First-principles data

Formula  Symmetry  Functional  Formation energy [eV/atom]
ordered Mg0.5Cd0.25Zn0.25Te  R3m, rhombohedral  HSE06 hybrid DFT  -0.8
magnesium orthovanadate  R-3m, rhombohedral  DFT (PBEsol)  -2.5